DFT results

According to r2SCAN, the (110) facet of Y-Sc-Zn-Ga compound YScZnGa [F-43m, cubic] (YScZnGa-terminated, with YScZnGa beneath) has a WF of 3.73 eV. At the r2SCAN level, the (101) facet of Ba-Au-Sn compound BaAuSn3 [I4mm, tetragonal] (terminated by a half layer of Ba, with Sn and Sn beneath) shows a WF of 2.90 eV. At the r2SCAN level, the (101) Sc2Mg2AgAu2Zn surface [P-4m2, tetragonal] (terminated by 2 Mg, with 2 Au beneath) shows a WF of 3.47 eV. At the r2SCAN level, the (100) facet of Mg-In-Bi compound Mg9InBi2 [P4/mmm, tetragonal] (Mg3InBi2-terminated, with 6 Mg beneath) shows a WF of 3.80 eV. At the r2SCAN level, the (10-10) facet of W-Fe compound WFe2 [P6_3/mmc, hexagonal] (terminated by a half layer of Fe, with 2 Fe and W2Fe beneath) shows a WF of 4.26 eV. According to r2SCAN, the (110) facet of strontium iron iridium oxide Sr6FeIr2O12 [C2/m, monoclinic] (terminated by a half layer of O, with Sr, O and FeO beneath) has a WF of 3.35 eV. At the r2SCAN level, the (100) facet of Fe-Sn compound Fe7Sn8 [P2/m, monoclinic] (terminated by a half layer of Fe, with Sn beneath) shows a WF of 4.27 eV. At the r2SCAN level, the (112) surface of SmRh2B2C [I4/mmm] (ending in B over SmRh2C) shows a WF of 4.17 eV.